Calculated properties

crystal, symmetry, theory, result
TlHgScBr6, P312, hybrid DFT (HSE06), "theoretical smallest direct band-gap energy E_g,dir 2.84 eV; theoretical band gap including spin-orbit coupling 2.60 eV; theoretical lowest direct bandgap including spin-orbit interaction 2.79 eV"
Li3CrO4, P212121, hybrid DFT (HSE06), "theoretical smallest direct band-gap energy E_g,dir 2.44 eV"
CuVS3, Pnma, DFT (r2SCAN), "theoretical smallest direct band-gap energy E_g,dir 0.19 eV"
BaAg2ZnF8, P-1, hybrid DFT (HSE06), "theoretical smallest direct band-gap energy E_g,dir 2.87 eV"